DFT results

## scandium yttrium gallium nitride Sc5YGaN7 [R3m, rhombohedral]
PET-OMat-S (machine-learned potential) results
E_f: -1.63 eV per atom

## Na2SnI4 [Cmmm]
PET-OMat-S (machine-learned potential) results
lowest q = 0 optical phonon frequency ν_opt (minus sign if imaginary): 34.00 cm^-1

## W2V2S5Te3 [P3m1]
HSE06+D3(BJ) results
total magnetic moment per atom: 0.17 μB per atom

## SrLaAgS2Se [Cmcm]
r2SCAN results
reciprocal of the direction-averaged inverse hole effective mass: 0.757 m_e

## zirconium silicon sulfide (ZrSiS) [P4/nmm, tetragonal], (110) plane strained biaxially by -2%
PET-OMat-S+D3(BJ) (machine-learned potential) results
strain energy: 14.15 meV/atom
mean in-plane stress σ∥ (positive = tensile): -7.270 GPa

## intermetallic Fe9Al2Pt [P-3m1, trigonal]
PBEsol results
incompressibility: 160 GPa

## intermetallic CoNi2Zn [P4/mmm, tetragonal]
MS-B86bl results
density of electronic states g(E) within roughly 0.2 eV on either side of the Fermi level: 0.603 states/eV per atom
average vF: 3.980 10⁵ m/s
spin polarization near the Fermi level: -43.06 %
largest atomic spin magnetic moment: 1.895 μB

## intermetallic Ta7Cr [C2/m, monoclinic]
PET-OMat-S (machine-learned potential) results
average volume per atom: 17.5 Å³ per atom

## Ti4CoAu3 [P4/mmm]
MACE-MPA-0 (machine-learned potential) results
lowest q = 0 optical phonon frequency ν_opt (minus sign if imaginary): 39.70 cm^-1

## ordered LaSi0.25Ge0.75 [Cm, monoclinic]
r2SCAN results
Debye temperature from elastic constants: 283.3 K

## trilithium vanadate (Li3VO4) [P2/c, monoclinic]
r2SCAN results
average electron effective mass: 3.38 m_e

## Rb3Na3Cd6AsP5 [P31m, trigonal]
SCAN0 results
calculated Eg^dir: 1.681 eV